Computed values

crystal  space group  system  method  remark  result
Hf$_{2}$TiGa$_{2}$(100) surface  P4/mbm  6.9 Å slab  r2SCAN  -  theoretical electronic band gap 0.0 eV
lithium borocarbide (LiBC)  P-6m2  -  PET-OMAD-S (machine-learned potential)  -  G$_{VRH}$ 116.4 GPa; polycrystalline Young's modulus (Hill) 277.0 GPa; elastic stiffness coefficient c$_{11}$ 574.4 GPa; elastic stiffness coefficient c$_{12}$ 127.6 GPa; elastic stiffness coefficient c$_{13}$ -7.09 GPa; elastic stiffness coefficient c$_{33}$ 198.1 GPa
ordered Ga$_{0.2}$Al$_{0.8}$P$_{0.2}$Sb$_{0.8}$  Imm2  -  PET-MAD-S 1.6 (machine-learned potential)  -  G$_{VRH}$ 30.61 GPa; polycrystalline Young's modulus (Hill) 77.19 GPa; VRH Poisson's ratio 0.261; calculated Vickers hardness (empirical relation) 4.623 GPa; polycrystalline longitudinal sound velocity 4.739 km s⁻¹; transverse elastic wave velocity in the polycrystal 2.696 km s⁻¹
Ti$_{2}$CrIr  P4/mmm  neutral Ir on the Ti site (IrTi), 32-atom host supercell  r2SCAN  -  spin polarisation of the electronic states near the Fermi level -49.44 %; largest local spin magnetic moment μ$_{spin}$ 1.635 μB
NdY$_{3}$S$_{6}$(010) surface  P2$_{1}$/m  5.9 Å slab  PBEsol  -  largest local spin magnetic moment μ$_{spin}$ 3.046 μB
RuCu$_{5}$(100) surface  C2/m  3.8 Å slab  PBEsol  -  DOS within ~0.2 eV of E$_{F}$ 0.864 states/eV per atom
La$_{3}$Ir$_{7}$Pd$_{2}$  C2/m  Ir-site Pt (PtIr) (6-fold site), 1 out of 21  r2SCAN  -  DOS within ~0.4 eV of E$_{F}$ 0.724 states/eV per atom
Pt$_{3}$Pd$_{7}$  P-1  Pd-site In (InPd) (site 1 of 4), 1 out of 21  PBEsol  -  DOS within ~0.4 eV of E$_{F}$ 1.486 states/eV per atom
HgZnSe2  P-4m2  neutral Hg-on-Se antisite, 32-atom cell, from the pure elements  r2SCAN  -  defect formation enthalpy ΔH$_{f}$ 2.3 eV
YSc4Hf  Amm2  -  SCAN+rVV10  doubtful: it includes the strain energy of another functional's geometry  enthalpy of formation 0.0 eV atom⁻¹
Ac$_{2}$SiBr$_{2}$  P-3m1  -  r2SCAN+D3(BJ)  -  V/N 36 Å^3/atom
sodium tetrathiotantalate (Na$_{3}$TaS$_{4}$)  I-42m  (100)-oriented surface, 9.2 Å slab  HISS  doubtful: it includes the strain energy of another functional's geometry  surface formation energy 0.4 J/m2
IrBiO4  -  (001) film, about 7 Å thick (on the ordered crystal's own axes), with P for the outermost Bi  PBEsol  -  mean distance to the closest neighbouring atom 1.778 Å; geometric thickness (center to center of the outermost atoms) 7.138 Å; distance from a substituted site to the nearest host atom in the film 1.467 Å
CsLiSnCl$_{6}$(11-20) surface  P312  13.0 Å slab  sX-LDA  -  conduction band minimum below the vacuum level 4.8 eV
Sc$_{4}$Zn  I4/mmm  -  PBEsol  without LO-TO splitting  ω$_{max}$(Γ) 208 cm-1
magnesium boronitride (Mg$_{3}$BN$_{3}$)  P6$_{3}$/m  -  PBEsol  -  elastic stiffness coefficient c$_{13}$ 91.42 GPa; elastic stiffness coefficient c$_{33}$ 194.3 GPa; elastic stiffness coefficient c$_{44}$ 92.40 GPa; VRH Poisson's ratio 0.230; polycrystalline longitudinal sound velocity 9.407 km s⁻¹; transverse elastic wave velocity in the polycrystal 5.573 km s⁻¹
Pb4CdSTe4  R-3m  (11-20) surface, 8.8 Å film  vdW-DF2  -  ionization potential (IP) 5.1 eV
Li$_{2}$AuSn$_{2}$(001) surface  I4$_{1}$/amd  14.7 Å slab  PBEsol  -  vacuum work function 3.9 eV
ordered HfS$_{1.5}$Se$_{0.5}$  P3m1  neutral S on the Se site (SSe), 24-atom host supercell  HSE12  -  theoretical largest gap near E$_{F}$ 1.800 eV; theoretical occupied-unoccupied gap 1.800 eV
full-Heusler Ba$_{2}$AuSb(110) surface  -  8.6 Å slab  r2SCAN  -  conduction band minimum below the vacuum level 2.6 eV
MnNi  Pmma  -  PBEsol  -  a 3.944 Å; unit-cell edge length b 2.401 Å; unit-cell parameter c 4.334 Å; D$_{calc}$ 9.192 g/cc; mean distance to the closest neighbouring atom 2.377 Å; average distance from Ni to its 12 nearest neighbors 2.443 Å
LaPd4Se2  P42/mnm  K substituting for La, 1 in 4  PBEsol  -  DOS within ~0.4 eV of E$_{F}$ 0.539 states/eV per atom
CoIn$_{6}$Bi$_{2}$(10-10) surface  P-62m  20.7 Å slab  vdW-DF3-opt1  -  vacuum work function 4.4 eV
AuCu2Ag4In2  Cm  -  r2SCAN  -  enthalpy of formation 0.0 eV atom⁻¹